formula & space group & theory & calculated band gap E$_{g}$ [eV] \\
\hline
Zr3Co2Si4 & C2/m & r2SCAN meta-GGA & 0.00 \\
lanthanum calcium oxoborate (Ca$_{4}$LaO(BO$_{3}$)$_{3}$) & Cm & GW (G₀W₀@r2SCAN) & 7.19 \\